interstitially incorporated Cu in amorphous Si2N2O, net charge 0, mean of the cells / PBEsol on r2SCAN geometries (remark: not checked against measurements; a learned potential made the glass; charge or spin leaves the guest in some cells; an electronic state is unsure; the guest binds to a flaw of the glass in some cells) / migration barrier over 10 Å from the lowest-energy site: 1.78 eV
gas-phase dissociation SnEt2Cl2 → SnEt2Cl + Cl / PBE0-D3(BJ)//ωB97X-D3(BJ) (remark: not checked against measurements) / dissociation energy at 0 K: 4.02 eV
gaseous vinyltrimethylsilane (SiMe3(vinyl)), C atom (bonded to 2 H and C), isolated molecule / RPBE ΔSCF on r2SCAN+rVV10 geometries / vacuum-referenced C 1s core-level binding energy calibrated against one experimental peak: 290.11 eV / C 1s CLS relative to C coordinated to 4 H in an isolated CH4 molecule: -0.73 eV
low-density a-InGaZnO4 (ρ = 4.75 g/cm³), O atom (bonded to 2 In and 1 Zn at 2.00 to 2.06 Å), pristine, quenched model 1 / HSE06 on r2SCAN geometries (remark: such values missed their lab check; a learned potential made the glass) / oxygen-17 quadrupolar coupling C_Q: 4.34 MHz
a-InGaZnO (In:Ga:Zn = 5:1:6), O atom (bonded to 4 In at 2.10 to 2.35 Å), pristine, quenched model 4 / LAK on r2SCAN geometries (remark: such values missed their lab check; a learned potential made the glass) / oxygen-17 quadrupolar coupling C_Q: 3.08 MHz
polar orthorhombic (Pca21) Hf0.5Zr0.5O2 with La on 12.5% of the cation sites, Ti on 6.25% of the cation sites and compensating vacancies on 3.12% of the O sites, stress-free, one quasi-random Hf13Zr13La4Ti2O62 cell, lowest unconstrained path found for polarization reversal in 32 formula units / r2SCAN+rVV10 (remark: not checked against measurements) / ferroelectric switching energy barrier: 36.2 meV per formula unit
gas-phase dissociation Mo(NtBu)Me2⁺ → Mo(NtBu)Me + CH3⁺ / ωB97M-V//ωB97X-D3(BJ) (remark: not checked against measurements) / D(0 K): 6.01 eV
clean Cu(111), reaction C6H4N3* + H2O → benzotriazole + OH* at a full inhibitor layer of benzotriazole (bound by benzotriazole → C6H4N3* + ½ H2; 4.7 per nm²), 1.48 nm² supercell, gas pressure 10 Pa / transition-state theory on r2SCAN+rVV10 (remark: this method missed its lab check on layers' densities and losses; other bonds change too) / E_a,des of the gaseous product at 250 °C (Arrhenius): 1.22 eV / base-10 logarithm of the Arrhenius A factor for release of the gaseous product from the surface, in s⁻¹, at 250 °C: 18.8 / 250 °C desorption rate constant of the gaseous product, as log10(k/s⁻¹): 7.1
gas-phase dissociative ionization e⁻ + GeF4(NMe3) → GeF4 + NMe3⁺ + 2 e⁻ / B2GP-PLYP-D3(BJ)//ωB97X-D3(BJ) (remark: not checked against measurements) / thermodynamic threshold (T = 0 K): 8.71 eV
a Ge dangling bond (backed by three Ge) near the interface of GeO2 on Ge(001), 0.9 Å into the Ge from interface 1, total charge 0, reaction: Ge• + H2 → Ge-H + H / LC-ωPBE (remark: one path at one site in one model; not checked against measurements) / activation energy of the forward reaction: 1.29 eV / activation energy of the reverse reaction: 0.10 eV / energy of reaction (final minus initial state): 1.18 eV
GaN (wurtzite), Lu content 33.3% of cation sites, (0001) film, biaxial strain ε = -2%, one Ga32Lu16N48 quasirandom cell, no domain walls / DFT (r2SCAN) (remark: not checked against measurements) / elastic tensor component C11: 273 GPa / elastic tensor component C12: 143 GPa / elastic tensor component C13: 124 GPa / elastic tensor component C33: 262 GPa / elastic tensor component C44: 59 GPa
GaN(0001), with OH on three in four of the top Ga atoms and H2O on the rest, after adsorbing 7.6 HF per nm², reaction HF(g) → HF(surface, split or whole), 1.05 nm² cell / HSE06//r2SCAN+rVV10 (remark: not checked against measurements; a rebuilt layer, which a real surface needn't reach; the polar slab has an unscreened field; the starting surface has a lower form) / average reaction energy from zero to this coverage: -0.87 eV / average reaction energy from 5.7 per nm² to this coverage: -0.95 eV
PdAl (space group P213), (110) top surface, current in that plane and perpendicular to [001], single crystal with fully diffuse surfaces / r2SCAN + a Boltzmann size-effect model (remark: not checked against measurements; its bulk resistivity comes from a calculation that missed its lab check; leaves out conduction by topological surface states) / thin-film resistivity at 295 K and 5 nm thickness: 25.2 μΩ-cm / thin-film resistivity at 295 K and 10 nm thickness: 19.5 μΩ-cm / thin-film resistivity at 295 K and 20 nm thickness: 16.3 μΩ-cm
clean Mo(110), C atom (in C6H5S; bonded to 2 C and S, and to Mo of the surface) of reacted PhSH (split into C6H5S (on Mo) and H (on Mo)), at a coverage of 0.89/nm² / RPBE ΔSCF on r2SCAN+rVV10 geometries (remark: its lab check passed, but had no case like this; other products may be lower) / binding energy E_b of the carbon 1s level with respect to the Fermi energy after calibration to one experimental line: 284.48 eV
CF3COOH adsorbed on amorphous SiO2 with 2.1 OSiMe3 and 2.1 OH per nm², coverage 0.69 per nm², reacted: C3H4O2F3 (with CH3 from the surface, on Si) / rev-vdW-DF2//r2SCAN+rVV10 (remark: not checked against measurements; one small patch, and a learned potential made the glass; the surface is metastable, as it has a lower form; other products may be lower) / reactive chemisorption energy, gas-phase reference (negative = exothermic): -1.50 eV
a-InGaZnO (In:Ga:Zn = 3:1:2), Zn atom (bonded to 4 O; 2.43 Å from the defect) at interstitial H (charge -1; as H on metal; nearest metals In at 1.7 Å, Zn at 2.4 Å, Zn at 2.4 Å, Zn at 2.5 Å and In at 2.8 Å) / DFT (r2SCAN) (remark: such values missed their lab check; a learned potential made the glass; usually not the lowest form at this charge) / C_Q(⁶⁷Zn): 26.4 MHz / quadrupole asymmetry parameter η: 0.11